Computed values

1. Cu$_{2}$ZnSnSe$_{2}$S$_{2}$ in Fmm2: r²SCAN density 5.17 g/cm³, energy above competing phases 21 meV/atom, cohesive energy 3.45 eV/atom
2. Tb$_{5}$HgSe$_{4}$ in I4/m: r2SCAN+rVV10 density 8.82 g/cm³, energy above competing phases -31 meV/atom, states at Fermi level 0.32 per eV per atom
3. TiSn2O6 in P-421m: HSE06 net magnetic moment 0.0 μB per atom
4. Cu$_{4}$GaP$_{10}$(0001) surface in R3m: RPBE adsorption energy of CO by RPBE -0.69 eV
5. Co$_{3}$In$_{2}$O$_{8}$ in C2/m: r2SCAN+U density 6.55 g/cm³, energy above competing phases 55 meV/atom, states at Fermi level 0.21 per eV per atom
6. Cs$_{3}$ScF$_{6}$ in P4/mnc: r²SCAN volume 22 Å³ per atom
7. Sc2Ti2N3 in C2/m, (11-3) surface: r²SCAN work function 2.9 eV
8. Ba2Co(PO4)2 in P21/c, compare: mixture: RPBE against the same mixture relaxed again energy in RPBE above the mixture of its competing phases -14 meV per atom